We ran HISS+SOC on Cs2PbO2 (space group P-1) and found that its theoretical direct gap Eg,dir is 2.985 eV.
When ZrNbMn2 (space group Fm-3m) is calculated with r2SCAN, the length of lattice vector a is 6.229 angstrom, the density is 8.079 g/cm3, the mean nearest-neighbor separation is 2.697 angstrom and the separation of the closest pair of atoms is 2.697 angstrom.
When SrAuP(110) surface (space group #198) (9.3 Å thick) is calculated with HSE06, the E_vac − E_VBM is 2.8 eV.
We ran r2SCAN+D3(BJ) on RuCuZn2 (space group #166) and found that its mean carrier speed at the Fermi energy is 4.905 10⁵ m/s.